{"formula": "a free-standing (100) film of 6 cation layers cut from monoclinic (P21/c) Hf0.5Zr0.5O2", "case": "Hf and Zr in alternate planes, with 1 × (O added as a peroxide) on each face per 27 Å² cell", "xc": "r2SCAN+rVV10", "remark": "not checked against measurements", "surface energy (mean of both faces, relative to the crystal and free O2 at 0 K) [J/m²]": 2.28, "energy relative to the bulk monoclinic (P21/c) phase and free O2 at 0 K [meV per cation]": 649.7, "energy change from the bare film (per O added as a peroxide, taking up O2, negative if favorable) [eV]": 0.363, "magnitude of the difference between its faces' vacuum levels [eV]": 0.93, "change in ionisation energy from the bare film (from the bulk band edge, mean of both faces) [eV]": 0.58}
{"formula": "freestanding (100)-oriented antipolar Pbca ZrO2 thin film with a thickness of 6 cation layers", "case": "indices based on a 10.1 × 5.3 × 5.1 Å unit cell, 1×2 in-plane supercell, no adsorbates", "xc": "PBEsol on r2SCAN+rVV10 geometries", "remark": "not checked against measurements", "surface energy (mean of both faces) [J/m²]": 1.73, "energy relative to the bulk monoclinic (P21/c) phase [meV per cation]": 521.4, "energy of the crystal that it was cut from relative to the bulk monoclinic (P21/c) phase [meV per cation]": 41.0, "magnitude of the difference between its faces' vacuum levels [eV]": 0.00}
{"formula": "M-phase (P21/c) HfO2 (010) film with 6 layers of metal ions and vacuum on both sides", "case": "NH groups replacing surface oxygen one for one, 2 per 26 Å² on each face", "xc": "HSE06 on r2SCAN+rVV10 geometries", "remark": "not checked against measurements", "surface energy (mean of both faces, relative to the crystal and free NH3 and H2O at 0 K) [J/m²]": 2.62, "energy relative to the bulk monoclinic (P21/c) phase and free NH3 and H2O at 0 K [meV per cation]": 717.8, "energy change from the bare film (per O replaced by NH, taking up NH3 and giving off H2O, negative if favorable) [eV]": 0.977}
{"formula": "free-standing wz-AlN(0001) (bulk space group P6_3mc, thickness of 6 cation layers)", "case": "2×2 cell, with 1 × (N³⁻ added on the positive face and N³⁻ taken off on the negative face) per 33 Å² cell", "xc": "r2SCAN on r2SCAN+rVV10 geometries", "remark": "not checked against measurements; unsure, as the film's gap is nearly or fully closed in r2SCAN+rVV10", "surface energy (mean of both faces) [J/m²]": 3.40, "energy relative to the bulk wurtzite (P63mc) phase [meV per cation]": 589.8, "energy change from the bare film (per pair of charges put on the faces, negative if favorable) [eV]": -1.781, "vacuum level at the polarization's positive face minus that at its negative face [eV]": -0.12}
{"formula": "anatase TiO2 (001) (bulk I41/amd, free-standing slab, 6 cation layers)", "case": "2×2 cell, with 1 × (O replaced by 2 F) on each face per 57 Å² cell", "xc": "r2SCAN+rVV10", "remark": "not checked against measurements", "surface energy (mean of both faces, relative to the crystal and free HF and H2O at 0 K) [J/m²]": 0.70, "energy change from the bare film (per O replaced by 2 F, taking up HF and giving off H2O, negative if favorable) [eV]": -2.330, "magnitude of the difference between its faces' vacuum levels [eV]": 0.00, "change in ionisation energy from the bare film (from the bulk band edge, mean of both faces) [eV]": 0.77}